At the r²SCAN level, the Sn–N complex (Sn_Ga–N_i) in wurtzite GaN (ground-state structure at each charge state q) (remark: the pair may not be bound; not checked against measurements) shows a relaxation volume of the defect with charge +1, electron chemical potential at the VBM of 19.2 Å^3, a V_rel (q = +1, E_F = CBM) of 24.9 Å^3, a strain derivative of the defect formation energy, dE_f/dε, for biaxial tension in the (001) plane, q = +1, E_F at the VBM of -448 meV/%, a lowest slope of formation energy vs. tensile strain among defect orientations, uniaxial stress along [100], charge +1, Fermi level at the valence band maximum of -220 meV/% and an upper limit over orientations of the formation energy vs. tensile strain slope, uniaxial stress along [100], charge +1, Fermi energy at the valence band edge of -79 meV/%.
At the r2SCAN+rVV10 level, the reaction F* + H* → HF (ligand's removal by adsorbed hydrogen; following HF → F* + H*) on W(110) clean surface (1.13 nm² surface cell) (remark: not checked against measurements) shows a ΔE_rxn (separated products) of 2.19 eV, a reaction energy ΔE before by-product desorption, products adsorbed of 1.77 eV and a desorption energy E_des (gaseous product) of 0.41 eV.
According to harmonic transition-state theory on optB88-vdW//rev-vdW-DF2, the reaction SiH2Cl2* → SiHCl2* + H* on Si-terminated C54-TiSi2(111) precovered with 4.4 CH3CH(CH3)O per nm² (1.36 nm² cell) (remark: the same calculation in rev-vdW-DF2 missed its lab check on clean surfaces' barriers; the surface itself rearranges; the layer rearranges into a lower form than its reference; an adsorbed state may be short-lived; the layer has a lower arrangement that the search missed; counts from the reactant's rearranged layer; the top may be too high, as its layer is in a higher form than the reactant's; the search may have missed a lower arrangement of the layer; getting through the layer probably has a higher barrier) has a log10 of the forward rate constant in s⁻¹ at 200 °C of -1.3, a log10 of the forward rate constant in s⁻¹ at 300 °C of 0.8 and a log10 of the forward rate constant in s⁻¹ at 400 °C of 2.3.
At the rev-vdW-DF2 level, HCHO on Cp-precovered Mo(110) (2.3 Cp/nm²) (surface cell area 1.75 nm²) (remark: this method missed its lab check on clean surfaces; the clean surface's cell may differ in width) shows a ΔE_ads relative to the clean surface (positive = weaker adsorption) of 0.04 eV.
At the HSE level, an Al vacancy near the pseudomorphic Al0.25Ga0.75N/GaN(0001) interface (3.5 Å deep in Al0.25Ga0.75N, from interface 2 (N-polar (000-1) GaN against Al0.25Ga0.75N), 4-fold N coordinated) (remark: one site in one model; the defect moves or rebonds away from this site; this method missed its lab check) shows a trap energy E_T − E_V for the +4/+3 transition, with respect to the GaN valence band of 0.01 eV, a (+4/+3) charge transition level below the CBM of GaN of 3.20 eV, a trap energy E_T − E_V for the +4/+3 transition, with respect to the Al0.25Ga0.75N valence band of 0.26 eV, a (+4/+3) charge transition level below the CBM of Al0.25Ga0.75N of 3.46 eV, a trap energy E_T − E_V for the +3/0 transition, with respect to the GaN valence band of 0.83 eV and a (+3/0) charge transition level below the CBM of GaN of 2.38 eV.
According to DD-RSH-CAM, Br on C's site in B4C (Cm) (on the 2a site with 4 B neighbours at a mean 1.56 Å) (remark: this charge state isn't settled) has a shortest Br–B separation, defect charge -2 of 1.94 Å, a magnitude of the Br displacement from its lattice site for defect charge -2 of 0.41 Å, a shortest Br–B separation, defect charge -3 of 1.95 Å and a magnitude of the Br displacement from its lattice site for defect charge -3 of 0.42 Å.
At the HSE06 + one-dimensional multiphonon theory level, Mn on Ti's site in rutile TiO2 (P42/mnm) (net spin 4 μB at charge -1 and 5 μB at charge -2) (remark: the carrier changes its orbital on the way; depends on the cell's size; the host also self-traps holes; from an extrapolated curve; other routes probably dominate; such values missed their lab check badly, and real capture can be far faster) shows a direct NMP hole capture cross section, 300 K, charge state -2 of 1.4e-22 cm², a direct NMP hole capture cross section, 150 K, charge state -2 of 4.9e-23 cm², a direct NMP hole capture cross section, 450 K, charge state -2 of 3.8e-22 cm², a hole capture coefficient C_p at 300 K by direct multiphonon capture, initial charge state -2 of 1e-15 cm³/s and an E_a(σ_p) near 300 K, q = -2 before capture of 0.06 eV.
At the r²SCAN level, the Y–Y complex (Y_Al–Y_Al) in sapphire (Al2O3) (in the q = 0 charge state) shows a q_Bader(Al) for one atom 4.3 Å from the defect center of 2.51 e.
According to r²SCAN, brittle cleavage parallel to the (100) crystallographic plane of TiAl (P4/mmm) (L10 phase, interplanar spacing 1.99 Å at the cut, each face terminated by both Ti and Al) (remark: r2SCAN probably overstates the clean faces' magnetism) has a normal traction T_n at rigid opening δ = 1.05 Å of 19.0 GPa, a normal traction T_n at rigid opening δ = 1.4 Å of 13.6 GPa, a normal traction T_n at rigid opening δ = 1.9 Å of 6.60 GPa, a normal traction T_n at rigid opening δ = 2.6 Å of 2.80 GPa and a normal traction T_n at rigid opening δ = 3.6 Å of 0.83 GPa.
At the optB88-vdW//rev-vdW-DF2 level, the reaction Ru(cymene)(tmm)* + O* → Ru(cyclo[C(C(CH3)2)CHCHC(CH3)CHCH])(tmm)* + OH* on Ru(0001) precovered with 7.5 O per nm² (1.59 nm² cell, cymene: p-cymene, tmm: trimethylenemethane) (remark: the same calculation in rev-vdW-DF2 missed its lab check on clean surfaces' barriers; the clean surface's cell may differ in width; the clean surface's value is doubtful) shows a change in transition-state energy from the clean surface, with both energies relative to the gas of 0.50 eV.
At the HISS level, Zr-site Ag in baddeleyite (ZrO2) (M_tot = 1 μ_B at q = 0, M_tot = 0 μ_B at q = -1) (remark: one charge is never the lowest (negative U); the same atoms are lower as another defect; the host also self-traps holes; such barriers missed their lab check, and real ones can be far lower) shows an E_b (Marcus), hole capture, q = -1 of 0.00 eV.
According to r²SCAN, an O atom (bonded to 3 In and 1 Zn; 2.66 Å from the defect) at an O vacancy (charge +2; the missing O was bonded to 3 In; nearest metals In at 2.2 Å, In at 2.4 Å, In at 2.7 Å, Zn at 2.9 Å and In at 3.4 Å) in amorphous In-Zn oxide (In:Zn = 5:1) (remark: such values missed their lab check; a learned potential made the glass) has a ¹⁷O NMR quadrupolar coupling parameter C_Q of -0.79 MHz and an electric-field-gradient (EFG) asymmetry η of 0.29.
According to r²SCAN, Sn on Sb's site in Al8SbAs7 (F-43m) (an ordered alloy) has a no. of unpaired electrons for defect charge 0 of 1 and a no. of unpaired electrons for defect charge -1 of 0.0.
At the rev-vdW-DF2//r2SCAN+rVV10 level, the etch step (*O)3Si(CH3) + HF(g) + H2O(g) → (*O)2SiF(CH3) + *OH + H2O(g) (HF breaking the Si-O back bond, with H2O as the proton's relay) on α-cristobalite SiO2(101) with 4.9 Si-CH3 per nm² (1.63 nm² cell) (remark: not checked against measurements) shows a total adsorption energy of the two co-adsorbed reactants (negative for exothermic adsorption) of -0.87 eV, a ΔE (separated reactants → separated products) of 0.62 eV, a reaction energy ΔE at the most favourable site found (isolated reactants to isolated products) of -0.42 eV and a relative energy of the adsorbed product state (separated reactants = 0) of 0.48 eV.
According to rev-vdW-DF2, the step SiH3Cl* → SiH3* + Cl* on Cl-precovered CsCl-type RuSi(110) (Ru/Si termination, 7.2 Cl nm⁻²) (surface cell area 0.97 nm²) (remark: not checked against measurements; the layer rearranges into a higher form than its reference, and a lower one may exist) has a Δ_rE for separately adsorbed species of 0.42 eV.
At the PBEsol on HSE06 geometries level, the La–H complex (La_Zr–H_i) in HfZrO4 (Pc) (polar orthorhombic phase, Hf and Zr in alternate (001) planes, charge +1, spin 1/2, about C1 symmetry, nucleus: O with 1 Zr at 2.13 Å, 2 Hf at 2.15 to 2.24 Å and 1 La at 2.46 Å, 4.68 Å from the atom with the most spin) (remark: a lower, rearranged state exists) shows a ¹⁷O hyperfine coupling (A_xx + A_yy + A_zz)/3 of -2.54 MHz, an anisotropic ¹⁷O hyperfine coupling constant b (A∥ = a + 2b) of -4.71 MHz, a C_Q(¹⁷O) of -1.53 MHz and a ∫(ρ↑ − ρ↓) dV over the atom's Voronoi cell of 0.029 electrons.
According to binary-encounter-Bethe (BEB) theory on Hartree-Fock orbitals with an ωB97M-V threshold, gaseous ZnMe(OEt) (name: ethoxo(methyl)zinc) (remark: not checked against measurements) has a total ionisation cross section σ_ion for 10 eV electrons of 0.0815 Å², a total ionisation cross section σ_ion for 12 eV electrons of 0.453 Å², a total ionisation cross section σ_ion for 15 eV electrons of 1.43 Å² and a total ionisation cross section σ_ion for 20 eV electrons of 4.00 Å².
At the r2SCAN+rVV10 level, the reaction HI(g) → I(surface) + 1/2 H2(g) on 4H polytype SiC(11-20), adsorbed I coverage 7.5 nm⁻² on the initially clean surface (1.07 nm² surface cell) (remark: this method missed its lab check on metals) shows an average ΔE of reaction over the coverage range from zero to the present coverage of -1.13 eV.
At the rev-vdW-DF2 with HSE06 band edges level, Bi-site Au in α-Bi2Te3 (each chemical potential set to the energy per atom of the pure element) (remark: not checked against measurements) shows a defect formation energy at mid-gap of 1.22 eV and a favored charge state for the Fermi level at the gap center of -2 e.
According to r2SCAN ΔSCF, a substitutional Cd atom in diamond (C) (charge -2, atom: C with 3 C at 1.48 Å and 1 Cd at 1.92 Å, 1.9 Å from the defect) (remark: such values missed their lab check; one k-point can split like atoms by about 0.3 eV) has a ΔE_B(C 1s) relative to the perfect crystal of -4.34 eV, an initial-state contribution to the C 1s core-level shift relative to the perfect crystal of -4.23 eV and a final-state contribution to the C 1s core-level shift relative to the perfect crystal of -0.11 eV.
According to r2SCAN on HSE06 geometries, Si-site Zn in zinc blende SiGe (F-43m) (an ordered alloy, charge 0, spin 1, about C3v symmetry, nucleus: Si with 4 Ge at 2.37 to 2.41 Å, 2.37 Å from the atom with the most spin, mean of 3 alike) (remark: probably depends on the cell's size) has a ∫(ρ↑ − ρ↓) dV over the atom's Voronoi cell of 0.011 electrons.
At the r2SCAN+rVV10 level, a shorted capacitor of polar (Pca21) Hf0.5Zr0.5O2 (001) between Ti-ended TiN(111) electrodes (8 cation planes thick, ordered alloy, rock-salt TiN strained to fit the film, abrupt single-domain model, polarization counted from cubic fluorite, with 1/2 F added for each outermost cation at its top interface, polarized toward the top interface) (remark: not checked against measurements; sensitive to spin) shows an out-of-plane electric field E_film (negative if opposed to the polarization P) of -0.8 MV/cm.
At the ωB97M-V//r2SCAN+rVV10 level, the etch step (*N)SiF3 + HCl(g) + H2O(g) → *NH + H2O(g) + SiClF3(g) (HCl breaking the last Si-N back bond, with H2O as the proton's relay; once the site has reacted with 2 HF; the site also has a dative bond) on β-Si3N4(0001) surface with 6.0 NH2 and 6.0 NH groups per nm² (1.50 nm² surface cell) (remark: r2SCAN+rVV10 missed its lab check on barriers; a higher saddle may lie on the way; other bonds change too; the reference surface relaxed to a lower form; the saddle covers only a later part of the step) shows an E(TS) − E(adsorbed state) of 1.45 eV, an energy of the TS referenced to the separated reactants of -0.04 eV and a max_(i<j) (E_j − E_i) along the reaction path, including desorption of 1.55 eV.
According to r²SCAN, N-site Ir in TaN (P-6m2) (remark: not checked against measurements) has a dissolution energy of Ir with bulk Ir and N2 as reference states of 10.45 eV.
According to CCSD(T)//ωB97X-D3(BJ), the gas-phase dissociative electron attachment e⁻ + TeMe(NEt2) → Te(NEt2) + CH3⁻ (remark: not checked against measurements) has a thermochemical threshold at 0 K of 1.99 eV.
At the r²SCAN level, Ru substituting for Si at the Σ9 (221)[1-10] symmetric tilt grain boundary in fluorite CoSi2 (0.79 solute atoms per nm²) shows a minimum Ru-Si internuclear distance of 2.36 Å, a minimum Ru-Co internuclear distance of 2.64 Å, a Bader charge on the ruthenium solute of -0.47 e and a change in grain boundary normal expansion with respect to the clean boundary of -0.02 Å.
According to DLPNO-CCSD(T)/CBS//B3LYP-D4 plus ωB97M-V/SMD solvation, the aqueous cleavage of the Si-O bond of Si(SiH3)3-OH (a cluster model of silicon) by acid hydrolysis with H3O⁺ (3 further explicit waters, etchant at 1 mol/L, associative path) (remark: this method missed its lab check; no saddle was found, so a constrained structure stands in for it; in ωB97M-V/SMD it lies below a neighboring minimum, so is no barrier from that side; probably too high, as the hydronium must stay beside the bond) has a Gibbs free energy of the first transition state (Si-O bond formation) relative to the separated reactants at 25 °C of 79.9 kJ mol⁻¹.
At the r²SCAN level, an O atom (bonded to 3 Ga; 2.85 Å from the defect) at an O vacancy with one H 3.5 Å away (charge -1; as H on metal; the missing O was bonded to 2 Ga and 1 Zn; the metals nearest to the vacant site are Ga at 1.3 Å, Ga at 1.8 Å, Zn at 2.1 Å, Ga at 3.2 Å and Ga at 3.5 Å) in non-crystalline Ga-Zn oxide of metal composition Ga:Zn = 2:1 (remark: such values missed their lab check; a learned potential made the glass; metals trap two of the electrons) shows a ¹⁷O NMR quadrupolar coupling parameter C_Q of 6.00 MHz and an electric-field-gradient (EFG) asymmetry η of 0.31.
At the HSE level, interstitial O near the interface of amorphous SiO2 on amorphous InGaZnO4 (model 2) (6.3 Å into the amorphous InGaZnO4 from interface 2, bonded to 1 Ga + 1 In + 1 Zn at charge +2, bonded to 1 Ga + 1 In + 1 Zn at charge -2, Fermi level at the VBM of amorphous InGaZnO4, against O2 molecules) (remark: one site in one model; the defect moves or rebonds away from this site; not converged with the cell's size; its depth differs with its charge; not checked against measurements) shows a formation energy of the defect with charge q = -2 of 4.56 eV.
According to r2SCAN+rVV10 with HSE06 band edges, S-site C in orthorhombic Sb2S3 (Wyckoff position 4c, 3-fold coordinated by Sb, mean distance 2.72 Å, elemental reservoirs) (remark: not checked against measurements) has a defect formation energy at mid-gap of 4.09 eV and a favored charge state for the Fermi level at the gap center of -2 e.
At the rev-vdW-DF2 level, an ordered monolayer of the carboxylic acid C5H10O2 (R-COOH → RCOO* + ½ H2, R = butyl) on bare RuAl(110) (3.99 molecules per nm², 1 per cell) (remark: this kind of calculation missed its lab check; r2SCAN+rVV10's magnetism here may be an artefact; such tilts were far too large) shows an off-normal tilt of the molecular chains of 47 deg.
According to r2SCAN+rVV10, a free-standing (001) film of 6 cation layers cut from monoclinic (P21/c) HfO2 (2×1 cell, bare, doped with 1 Al for Hf and 1 F for O per 53 Å² cell, dopants in the middle layers) (remark: not checked against measurements) has a mean effective co-ordination number of aluminum of 5.1, an average bond length d_avg at the Al site of 1.908 Å, a mean Al Bader charge of 2.52 e, a mean number of cations bound to F of 2, an average bond length d_avg at the F site of 2.220 Å and a mean F Bader charge of -0.82 e.